Simulation summary

[rev-vdW-DF2] the reaction CH3CH(CH3)OH* → CH3C(CH3)OH* + H* on Ir(111) precovered with 2.5 Me-amd per nm², 1.61 nm² cell, Me-amd: N,N'-dimethylacetamidinate (remark: this method missed its lab check on clean surfaces' barriers; it binds differently on the clean surface; the clean surface's cell may differ in width): ΔETS relative to the clean surface (gas-phase reference for both) = 0.29 eV
[optB88-vdW//rev-vdW-DF2] the reaction N2H4* → NH2NH* + H* on Ru(10-15) precovered with 2.4 Me-amd per nm², 1.69 nm² cell, Me-amd: N,N'-dimethylacetamidinate (remark: the same calculation in rev-vdW-DF2 missed its lab check on clean surfaces' barriers; the barrier may be too high, as the path starts above the reactants' lowest state; the clean surface's cell may differ in width): ΔETS relative to the clean surface (gas-phase reference for both) = 0.72 eV